DFT results

Compound; Symmetry; System; experiment; Method; Remark; Result
h-BN; P63/mmc; C on N's site next to a vacancy of N; -; HSE06; "C_N–v_N(0) is lower with its parts further apart; C_N–v_N(-1) is lower with its parts further apart"; "transition level above valence band (0/-1) 4.37 eV; transition level below conduction band (0/-1) 1.19 eV"
MgF2; Pbcn; Cl-for-F substitution (Cl_F); -; r2SCAN with HSE06 band edges; -; transition level above valence band (+2/+1) 0.66 eV
half-Heusler ScPtSb; -; O-for-Sb substitution (O_Sb); -; HSE06; -; "transition level above valence band (-1/-2) 0.47 eV; transition level below conduction band (-1/-2) 0.47 eV; transition level above valence band (-2/-3) 0.69 eV; transition level below conduction band (-2/-3) 0.25 eV"
Ag2HgSnTe2S2; C2; Gd-for-Hg substitution (Gd_Hg); -; r2SCAN+rVV10 with HSE06 band edges; 4f levels left out; "transition level above valence band (+1/0) 0.65 eV; transition level below conduction band (+1/0) 0.01 eV"
cubic diamond (C); -; As-As pair (As_C–As_C); -; r²SCAN; -; transition level above valence band (+2/+1) 2.88 eV
K2SeBr6; P4/mnc; O-for-Br substitution (O_Br), site 4e at 0 0 0.24; -; DD-RSH-CAM; -; "transition level above valence band (+1/-1) 1.25 eV; transition level below conduction band (+1/-1) 1.96 eV"
TiSnO4; I41md; Nb-for-Ti substitution (Nb_Ti); -; r2SCAN with HSE06 band edges; further charges may be stable; "transition level above valence band (+1/0) 3.23 eV; transition level below conduction band (+1/0) 0.20 eV"
Cu2CdGeTe2S2; C2; F-for-S substitution (F_S); -; DD-RSH-CAM; -; "transition level above valence band (+1/-1) 0.89 eV; transition level below conduction band (+1/-1) 0.46 eV"
CuCdGaS3; Cm; Cu-site vacancy (V_Cu); -; DD-RSH-CAM; further charges may be stable; "transition level above valence band (0/-1) 0.82 eV; transition level below conduction band (0/-1) 1.18 eV"
rutile SnO2; P42/mnm; Cl-for-O substitution (Cl_O); SnO2 (rutile, P42/mnm): defect level below the conduction band = 0.12 eV (for Cl, donor); r2SCAN with HSE06 band edges; further charges may be stable; transition level above valence band (+1/0) 2.81 eV
ordered Hf0.25Zr0.75O2; I-42m; Nb-for-Zr substitution (Nb_Zr), site 4d at 0 0.5 0.25; -; r2SCAN with HSE06 band edges; -; "transition level above valence band (+1/0) 4.25 eV; transition level below conduction band (+1/0) 1.58 eV; transition level below conduction band (0/-1) 1.17 eV"
Cu2ZnSiTe3S; Cm; H interstitial defect (H_i); -; HSE06; -; "transition level above valence band (+1/-1) 0.29 eV; transition level below conduction band (+1/-1) 0.82 eV"
c-Si; -; substitutional Na (Na_Si); Si (Fd-3m): defect level below the conduction band = 0.0315 eV (for Na, donor, electrical); DD-RSH-CAM; -; "transition level above valence band (+1/0) 0.42 eV; transition level below conduction band (+1/0) 0.66 eV"
zinc-blende GaAs; F-43m; Bi-for-Ga substitution (Bi_Ga); -; HSE06; further charges may be stable; "transition level above valence band (+2/+1) 0.36 eV; transition level below conduction band (+2/+1) 0.99 eV; transition level above valence band (+1/0) 0.80 eV; transition level below conduction band (+1/0) 0.55 eV"
SnS2; R-3m; Nb-for-Sn substitution (Nb_Sn), site 6c at 0 0 0.44; -; HSE06; -; "transition level above valence band (0/-1) 1.91 eV; transition level below conduction band (0/-1) 0.36 eV"
TlBiS2; R-3m; Bi interstitial (Bi_i); -; HSE06; -; "transition level above valence band (+3/+1) 0.26 eV; transition level below conduction band (+3/+1) 0.57 eV"